{"compound": "Pb2HgI4", "space_group": "R-3m", "method": "r2SCAN shifted to the HSE06 gap+SOC", "n_∞": 2.62, "optical dielectric constant": 6.86, "RI at 589 nm": 3.04, "Δn(λ → ∞)": 0.011, "Δn at 589 nm": 0.022, "lowest photon energy with direct absorption coefficient α_dir ≥ 1 μm⁻¹ [eV]": 1.77}
{"compound": "Cm5Nb2O12", "space_group": "C2/m", "method": "r2SCAN shifted to the HSE06 gap", "n_∞": 2.27, "optical dielectric constant": 5.13, "RI at 589 nm": 2.08, "Δn(λ → ∞)": 0.245, "Δn at 589 nm": 0.683, "lowest photon energy with direct absorption coefficient α_dir ≥ 1 μm⁻¹ [eV]": 1.81}
{"compound": "orthorhombic BiGa(SeO3)3", "space_group": "P212121", "method": "r2SCAN shifted to the HSE06 gap", "n_∞": 1.94, "optical dielectric constant": 3.78, "RI at 589 nm": 1.99, "Δn(λ → ∞)": 0.030, "Δn at 589 nm": 0.031, "Abbe's number": 30}
{"compound": "orthorhombic BaSr2ZnO4", "space_group": "Cmcm", "method": "r2SCAN shifted to the HSE06 gap", "n_∞": 1.89, "optical dielectric constant": 3.56, "RI at 589 nm": 1.92, "Δn(λ → ∞)": 0.037, "Δn at 589 nm": 0.041, "Abbe's number": 33}
{"compound": "rhombohedral Na4TmSc3Se8", "space_group": "R-3m", "method": "r2SCAN shifted to the HSE06 gap", "n_∞": 2.45, "optical dielectric constant": 6.01, "RI at 589 nm": 2.66, "Δn(λ → ∞)": 0.183, "Δn at 589 nm": 0.281, "lowest photon energy with direct absorption coefficient α_dir ≥ 1 μm⁻¹ [eV]": 3.02}
{"compound": "rhombohedral Sr3BiRhO6", "space_group": "R-3c", "method": "r2SCAN shifted to the HSE06 gap+SOC", "n_∞": 2.30, "optical dielectric constant": 5.29, "RI at 589 nm": 2.45, "Δn(λ → ∞)": 0.260, "Δn at 589 nm": 0.335, "Abbe's number": 7.7}
{"compound": "tetragonal AgPbPuCl6", "space_group": "P42nm", "method": "r2SCAN+rVV10 shifted to the HSE06 gap", "n_∞": 1.82, "optical dielectric constant": 3.30, "RI at 589 nm": 1.85, "Δn(λ → ∞)": 0.036, "Δn at 589 nm": 0.037, "Abbe's number": 36}
{"compound": "CaInAlF6", "space_group": "P312", "method": "r2SCAN shifted to the HSE06 gap", "n_∞": 1.54, "optical dielectric constant": 2.37, "RI at 589 nm": 1.57, "Δn(λ → ∞)": 0.023, "Δn at 589 nm": 0.028, "Abbe's number": 28}
{"compound": "Hg3UTe2Br6", "space_group": "C2/m", "method": "r2SCAN+U shifted to the HSE06 gap", "n_∞": 2.29, "optical dielectric constant": 5.26, "RI at 589 nm": 2.48, "Δn(λ → ∞)": 0.410, "Δn at 589 nm": 0.535, "lowest photon energy with direct absorption coefficient α_dir ≥ 1 μm⁻¹ [eV]": 2.84}
{"compound": "orthorhombic BaAl4O7", "space_group": "Pnma", "method": "r2SCAN shifted to the HSE06 gap", "n_∞": 1.64, "optical dielectric constant": 2.69, "RI at 589 nm": 1.66, "Δn(λ → ∞)": 0.002, "Δn at 589 nm": 0.002, "Abbe's number": 59}
{"compound": "hexagonal CdThMo3O12", "space_group": "P63/m", "method": "r2SCAN shifted to the HSE06 gap", "n_∞": 2.00, "optical dielectric constant": 4.02, "RI at 589 nm": 2.05, "Δn(λ → ∞)": 0.026, "Δn at 589 nm": 0.028, "Abbe's number": 29}
{"compound": "double perovskite Cs2AgFeBr6", "method": "r2SCAN+U+rVV10 shifted to the HSE06 gap", "n_∞": 2.24, "optical dielectric constant": 5.03, "RI at 589 nm": 2.98, "lowest photon energy with direct absorption coefficient α_dir ≥ 1 μm⁻¹ [eV]": 2.20, "calculated offset of the absorption onset above the band gap [eV]": 0.63, "lowest photon energy with direct absorption coefficient α_dir ≥ 10 μm⁻¹ [eV]": 2.25}